DFT results

We ran RPBE//r2SCAN+rVV10 on the reaction O-W(NtBu)2(NMe2)* + H → O-W(NtBu)2* + HNMe2 (ligand's removal by a hydrogen atom; following O-H* + W(NtBu)2(NMe2)2 → O-W(NtBu)2(NMe2)* + HNMe2; the grafted W is bonded to one O of the surface) on α-cristobalite SiO2(101) with 4.9 single silanols per nm² (1.63 nm² cell) (remark: not checked against measurements; the surface has already gained unpaired spins) and found that its binding energy of the reactant to the surface (negative if bound) is -0.42 eV. When one impact of a neutral 50 eV Ne atom on bare monoclinic HfO2(-111) (incident along the normal, aimed at a point 0.1 Å from the highest Hf atom, on a line that passes 1.69 Å from O at the top and 0.10 Å from Hf 0.9 Å below the top, slab at 0 K) is calculated with r2SCAN molecular dynamics (remark: not checked against measurements; the pseudopotentials make the closest collision's repulsion too high; the total energy wasn't well conserved; one trajectory, not a mean), the E_kin(reflected Ne) is 32.31 eV and the final-to-initial energy ratio of scattered Ne is 64.6 %.